Simulation summary

At the r2SCAN on r2SCAN+rVV10 geometries level, the reaction Si-C + H2 → Si-H + H-C of one molecule with one Si-C bond in a-SiBCN (8 at.% H, Si₂₈B₂₄N₅₄C₈H₁₀ supercell) (for one 1.82 Å bond between the attacked Si (bound to 3 N, 1 C) and the leaving C (bound to 1 B, 2 Si, at 106° and 133° to the bond), selected for a low-energy transition state) (remark: not checked against measurements; the glass is a bond-switching model; other bonds change too; this glass's gap and easiest reactions may be those of defects; counted from a lower form of the glass) shows an energy of the molecule beside the bond before it reacts (relative to the free gas and the empty glass) of -0.07 eV.
At the r2SCAN+rVV10 level, a free-standing HfO₂ slab (parent phase: polar orthorhombic Pca21, orientation: (111), cation layers: 5) (polar axis [001], (1×2) surface cell of 90 Å² with 1 × (OH⁻ adsorbed on the P+ surface, H⁺ on the P− surface)) (remark: not checked against measurements) shows a mean cation Bader charge in cation layer 1 (counted from the polarization's positive face) of 2.64 e, a mean cation Bader charge in cation layer 2 (counted from the polarization's positive face) of 2.66 e, a mean cation Bader charge in cation layer 3 (counted from the polarization's positive face) of 2.67 e, a mean cation Bader charge in cation layer 4 (counted from the polarization's positive face) of 2.67 e and a mean cation Bader charge in cation layer 5 (counted from the polarization's positive face) of 2.64 e.
According to dielectric-dependent range-separated hybrid r2SCAN, an isolated Au adatom on a freestanding 2H-phase WS₂ monolayer biaxially stretched by 4% (remark: such values missed their lab check) has a transition level above valence band (+1/0) of 0.54 eV, a transition level below conduction band (+1/0) of 1.37 eV and a transition level relative to the vacuum level (+1/0) of -5.63 eV.
At the r2SCAN+rVV10//rev-vdW-DF2 level, Co–CO bond cleavage in adsorbed Co(CO), giving Co* + CO*, on Co/Si-terminated CoSi(100) (remark: the same calculation in rev-vdW-DF2 missed its lab check; the energy of spin polarization is rev-vdW-DF2's; no saddle, as the path falls straight to the products; the slab's lower magnetic state isn't used) shows an energy of the proposed path's top above the adsorbed reactant of 0.37 eV.
According to HSE06 ΔSCF on r2SCAN geometries, an O atom (of a hydroxyl; neighbours Zn at 2.07 Å (which has 4 O), Zn at 2.08 Å (4 O), In at 2.30 Å (5 O); H at 0.973 Å; 0.97 Å from the defect) at an O vacancy holding two H (charge +2; as one H on metal and a hydroxyl; the missing O was bonded to 3 In; nearest metals In at 2.1 Å, In at 2.2 Å, In at 2.9 Å, Zn at 3.5 Å and In at 3.6 Å) in amorphous In-Zn oxide (In:Zn = 1:5) (remark: a learned potential made the glass; without the cell's charged background, about 0.2 eV higher per unit of positive charge) has a core-level O 1s binding-energy shift (relative to its element's mean in the defect-free film) of 1.82 eV.
At the r2SCAN on r2SCAN+rVV10 geometries level, a surface O atom (bonded to H and Si, and to Al of the adsorbate; level with the adsorbate-free surface's top heavy atom) beside intact adsorbed AlMe on α-cristobalite SiO₂(101) slab with single (Q3) silanols at a coverage of 4.9 nm⁻² (adsorbate coverage of 0.61 per nm²) shows a Bader charge of O (ground state) of -1.50 e and a Bader charge of O (with the core hole, counting its charge) of -0.97 e.
According to HSE06 on r2SCAN geometries, GaN (P63mc) with Se on 2.08% of the N sites (9.2×10²⁰ cm⁻³) (periodic array of neutral dopants, at the undoped r2SCAN lattice, no spin-orbit coupling) (remark: this method missed its lab check) has a Fermi level above the valence band edge of 4.267 eV, a rise of the absorption edge of 1.236 eV, an optical effective mass of the electrons of 0.404 m_e and a unscreened plasma energy of 1.77 eV.
At the r2SCAN-D4//ωB97X-D3(BJ) level, the gas-phase dissociative ionization e⁻ + AsH2(OMe) → AsH2 + OCH3⁺ (rearranged) + 2 e⁻ (remark: not checked against measurements) shows a thermochemical threshold energy at 0 K of 10.03 eV.
According to rev-vdW-DF2, the (101) surface of WSi₂ (I4/mmm, tetragonal) (outer planes as cut: Si/Si/W/Si at depths of 0.0/1.0/2.0/3.0 Å, axes: 3.2 × 3.2 × 7.9 Å) (remark: not checked against measurements) has a surface energy (at mid-range chemical potentials) of 2.69 J/m2, a surface energy (Si-poor limit) of 2.95 J/m2 and a surface energy (Si-rich limit) of 2.43 J/m2.
According to CCSD(T)//PBE0-D3(BJ), the gas-phase reaction WH6 + NH3 → WH5(NH2) + H2 (remark: not checked against measurements) has a reaction enthalpy at 298 K of -112.8 kJ/mol.
At the LAK + Landauer transport level, Ta solute at the (112̄4)[11̄00] STGB in hcp Ru (substitutional at Ru site, 3.1 solute atoms/nm²) (remark: the same calculation in r2SCAN missed its lab check on pure metals' clean boundaries; may not be converged) shows a specific resistance added to the clean boundary's of -0.003 fΩ m², a specific resistance of 0.746 fΩ m², a mean electron reflection probability of 56.9 % and a Landauer conductance per area of 0.7626 ×10¹⁵ S/m².
At the TASK on r2SCAN+rVV10 geometries level, 2H-MoSe2 (P63/mmc) with As on 1.56% of the Se sites (5.0×10²⁰ cm⁻³) (bulk layered crystal, periodic array of neutral dopants, at the undoped r2SCAN+rVV10 lattice, no spin-orbit coupling) (remark: not checked against measurements) shows a Fermi level below the valence band edge (undoped host with as many holes in rigid bands) of 0.254 eV and a density of states at the Fermi level (undoped host with as many holes in rigid bands) of 3.1e+21 per eV per cm³.
According to DD-PBE0, interstitial H in amorphous Ga-Zn oxide (Ga:Zn = 2:1) (168-atom sample no. 7) (remark: a learned potential made the glass; the activation energy is too high, to judge by measurements) has a long-range migration barrier from the deepest site (charge +1) of 1.33 eV.
According to rev-vdW-DF2, the reaction Ta(CH₃)₃Cl₂* + AlH₂* → Ta(CH₃)₃Cl* + AlH₂Cl* on the Al-terminated Al₃Ta(110) surface (remark: this method missed its lab check; an adsorbed state has a lower form, perhaps behind a barrier; the path may rise further; only an estimate, as no saddle converged) has an activation barrier from the separately adsorbed reactants of 0.10 eV.
At the ωB97M-V//ωB97X-D3(BJ) level, gas-phase SbO₂F fragmenting into SbO₂ and atomic fluorine (remark: not checked against measurements; unsure, as CCSD(T) disagrees) shows a bond dissociation energy at 0 K of 3.56 eV.
According to CCSD(T)//ωB97X-D3(BJ), the gas-phase dissociative ionization e⁻ + IrOBr2 → IrBr2⁺ + O + 2 e⁻ (remark: not checked against measurements; some of this molecule's thresholds have a large triples correction; a ground state's spin is unsure) has a thermochemical threshold energy at 0 K of 14.02 eV.